Simulation summary

Q: What does transition-state theory on ωB97M-V//r2SCAN+rVV10 give for the reaction O-[C4H12NSi]* + Hf(OiPr)4 → O-Hf(OiPr)3* + [C4H12NSi]OiPr (Hf(OiPr)4 = tetraisopropoxohafnium) at a full inhibitor layer of bis(dimethylamino)dimethylsilane (bound by SiMe2(NMe2)2 + H* → SiC4H12N* + C2H7N; 1.7 per nm²), less one molecule per cell, on amorphous HfO2 with 6.7 OH per nm² (1.19 nm² cell, gas at 10 Pa) (remark: not checked against measurements; crowded by its periodic images; one patch of a glass that a learned potential made; with estimated vibrations)?
A: The log10 of the rate constant of the reaction from the adsorbed state in s⁻¹ (250 °C) is -1.6.

Q: What does transition-state theory on rev-vdW-DF2//r2SCAN+rVV10 give for the reaction [C5H14NSi]* + AlEt3 → Et* + [C5H14NSi]AlEt2* (AlEt3 = triethylaluminium) at a full inhibitor layer of (dimethylamino)trimethylsilane (bound by SiMe3(NMe2) → SiC5H14N* + ½ H2; 2.0 per nm²) on clean W(110) (1.48 nm² cell, gas at 10 Pa) (remark: not checked against measurements; with estimated vibrations)?
A: The log10 of the rate constant of the reaction from the adsorbed state in s⁻¹ (250 °C) is -8.4.

Task: estimate the transition-state theory on ωB97M-V//r2SCAN+rVV10 result for the reaction Mo(C6H6)(C6H6·H)* + H2 → MoH(C6H6)* + C6H6·H2 on methylated amorphous SiO2 (a model of SiOCH), with 2.8 Si-CH3 and 1.4 OH per nm², carrying the product of O-H* + Mo(C6H6)2 → O-Mo(C6H6)(C6H6·H)* (1.45 nm² cell, gas at 10 Pa) (remark: not checked against measurements; a lower path may exist; one patch of a glass that a learned potential made; the slab may have a lower form; with estimated vibrations).
Answer: log10 of the rate constant of the reaction from the adsorbed state in s⁻¹ (250 °C) -1.1

Task: estimate the transition-state theory on rev-vdW-DF2//r2SCAN+rVV10 result for the reaction [C6H6N]* + Mo(CO)6 → [C6H6N]Mo(CO)5* + CO at a full inhibitor layer of aniline (bound by aniline → C6H6N* + ½ H2; 4.5 per nm²) on TiN (100), bare (1.78 nm² cell, gas at 10 Pa) (remark: not checked against measurements; from a constrained structure, not a true saddle; with estimated vibrations).
Answer: log10 of the rate constant of the reaction from the adsorbed state in s⁻¹ (250 °C) -41.3